{"compound": "Li3NbS3Te", "space_group": "R3m", "method": "PBEsol", "formation energy from the elements [eV atom⁻¹]": -1.0}
{"compound": "Rb₄K₄SeS₃", "space_group": "Pm, no. 6", "method": "r2SCAN", "formation energy from the elements [eV atom⁻¹]": -1.3}
{"compound": "Cu₂CdSnSeTe₃", "space_group": "Cm, no. 8", "system": "[010] axis strained uniaxially by +1.5%", "method": "r2SCAN", "cell volume per atom [Å³ per atom]": 29}
{"compound": "InGa₂AlSb₄", "space_group": "Amm2, no. 38", "system": "under biaxial strain of -1% in the (100) plane", "method": "HSE06", "theoretical minimum direct band gap [eV]": 0.838, "strain-induced change in total energy [meV per atom]": 2.193, "⟨σ_∥⟩ (tension positive) [GPa]": -1.118}
{"compound": "Nb₃MoRu₂", "space_group": "Cmmm, no. 65", "system": "under biaxial strain of -1.5% in the (001) plane", "method": "PBEsol", "lowest Γ-point phonon frequency excluding acoustic modes (imaginary reported as negative) [1/cm]": 126.0}
{"compound": "OsSi₄P₄", "space_group": "P1, no. 1", "system": "[010] axis strained uniaxially by -1.5%", "method": "r2SCAN", "a-axis length [Å]": 4.974, "cell length b [Å]": 5.553, "unit-cell edge length c [Å]": 6.201, "D_calc [g/cm3]": 4.701, "mean nearest-neighbor separation [Å]": 2.264, "shortest P–X distance (X in the first shell) [Å]": 2.210}
{"compound": "SrMnCoP₂", "space_group": "I4̄m2, no. 119", "method": "HSE06", "formation energy from the elements [eV atom⁻¹]": -0.4}
{"compound": "CuSiSbS", "space_group": "R3m, no. 160", "method": "PET-OMAD-S (machine-learned potential)", "formation energy from the elements [eV atom⁻¹]": -0.2}